{"compound": "single He atom inserted into amorphous Ru₅₀Ta₅₀", "system": "in one cell, at the highest saddle of the easiest endless path, with nearby atoms Ta 2.00, Ta 2.01, Ta 2.25, Ta 2.36, Ta 2.53 Å away", "method": "r2SCAN meta-GGA", "remark": "a learned potential made the glass", "He net atomic charge (Bader partitioning) [e]": -0.20, "partial atomic volume Ω_He (rough estimate) [Å3]": 7.3, "maximum host-atom displacement d_max (found for tantalum) [angstrom]": 0.32}
{"compound": "WN", "space_group": "Pm-3m", "system": "interstitial He, most stable site, He next to 6 N", "method": "r2SCAN meta-GGA", "partial charge on helium from Bader analysis [e]": -0.06, "Bader atomic volume of helium [Å3]": 4.0}